DFT results

Calculations on B on Mg's site next to Ti on Mg's site in MgO (space group Fm-3m) (charge +1, spin 1, about C1 symmetry, nucleus: Ti with 6 O at 2.08 to 2.25 Å, part of the defect and with the most spin) with HSE06 hybrid DFT yield a spin density integrated over the atom's Voronoi cell of 1.658 electrons, a s-projected spin magnetization within the atom's PAW sphere of 0.010 electrons, an atomic p spin population ρ_p (PAW sphere) of 0.012 electrons and a N_d↑ − N_d↓ in the atom's PAW sphere of 1.555 electrons.
Calculations on O absorbed interstitially just beneath the RuAl(110) surface with Al/Ru termination (least strongly bound atom of the O adlayer (10.5 nm⁻², 8 per cell), lowest-energy site at a depth of 2.15 to 4.3 Å, other adatoms remaining on the surface) with rev-vdW-DF2 yield a vertical position of O above the clean surface's outermost atoms of -4.09 Å, a r(O–nearest Al) of 1.81 Å, a r(O–nearest Ru) of 2.17 Å, a r(O···O) to the closest other O in the layer of 5.53 Å and a net Bader charge of O of -1.40 e.